Simulation summary

In5GaP4Sb2 in C222, uniaxial strain ∥ [010]: +1%, transverse dimensions constant by PBEsol (remark: without LO-TO splitting) → top zone-centre optical mode 317 cm^-1
SrCa3Li2 in P4mm by r²SCAN → c-axis resistivity scaling figure of merit (ρ0λ) 14.63 10⁻¹⁶ Ω m²
SbAsN6 in R3 by r2SCAN-L → volume per atom 11.9 Å3/atom
Pb7S5SeTe in R3m by HSE06 (remark: doubtful) → electron effective mass 0.17 m_0
Y3PdAg2 in P-3m1 by PBEsol → density of electronic states g(E) within roughly 0.2 eV on either side of the Fermi level 0.673 states/eV per atom, G_VRH 32.35 GPa, Young's modulus (Voigt–Reuss–Hill average) 86.02 GPa, C11 128.8 GPa, C12 65.37 GPa, C13 58.28 GPa
PbZn3Se4 in P-43m by HSE06 → volume per atom 27.0 Å3/atom
CaIrO3-type magnesium metasilicate by HSE06 → a-axis lattice constant 2.679 angstrom, unit-cell edge length b 9.085 angstrom, c-axis lattice parameter 6.646 angstrom, mass density 4.122 g/cm³, mean nearest-neighbor separation 1.839 angstrom; vs measured: MgSiO3 (orthopyroxene, Pbca): density = 3.204 g/cm³
In4N3Sb in R3m by PBEsol (remark: without LO-TO splitting) → top zone-centre optical mode 582 cm^-1
Ni4SeTe3 in R3m by rSCAN (remark: doubtful: it includes the strain energy of another functional's geometry) → formation energy per atom -0.12 eV/atom
RbNaMgO2 in C2/c, +3% biaxial strain in (001), no Poisson relaxation by B3LYP → calculated Eg 4.19 eV
In3AlSbAs3 in R3m by HSE06 → volume per atom 28.7 Å3/atom
LiHgI3 in C2/m by rVV10 (remark: without LO-TO splitting) → top zone-centre optical mode 242 cm^-1